* diamond cubic Si in Fd-3m, interstitial Y, charge +1, spin 1, about C3v symmetry, nucleus: Si with 4 Si at 2.34 to 2.36 Å, 4.55 Å from the atom with the most spin, mean of 6 alike: hybrid DFT (HSE06) (remark: the ground state is unsure; the isotropic part lacks core polarization) smallest-magnitude principal value of the ²⁹Si hyperfine tensor -12.7 MHz, median-magnitude eigenvalue of A(²⁹Si) -12.7 MHz, ²⁹Si HF tensor principal value Aii (largest in magnitude) -13.0 MHz